beta-BiI; r²SCAN's bands fitted to HSE06's (with spin-orbit coupling); Eg used (HSE06+SOC, < 0 for band overlap) 0.02 eV
CuI (space group P4/nmm), temperature: 300, bands: hse06, doping: 19; r²SCAN's bands fitted to HSE06's (with spin-orbit coupling); Eg used (HSE06+SOC, < 0 for band overlap) 2.58 eV
LuCuTe₂ (space group R3m, rhombohedral); r²SCAN's bands fitted to HSE06's (with spin-orbit coupling); Eg used (HSE06+SOC, < 0 for band overlap) 0.71 eV
Li₂PdH₄ (space group P4₂/mnm, tetragonal), temperature: 600, bands: hse06, doping: 21; r²SCAN's bands fitted to HSE06's (with spin-orbit coupling); Eg used (HSE06+SOC, < 0 for band overlap) 3.38 eV